Simulation summary

When the (001) surface of LaMg2Ni (Cmcm) (ending in Mg over LaNi) is calculated with r²SCAN, the isotropic part of the surface stress tensor (positive for tension) is 1.1 N/m.
When a tellurium-on-zinc antisite in S2TeZn3 (Cc) (Wyckoff position 4a at (0.04, 0.4, 0.03), chemical potentials most favourable to the defect) is calculated with r2SCAN with HSE06 band edges, the defect formation enthalpy with the Fermi energy at midgap is 2.55 eV.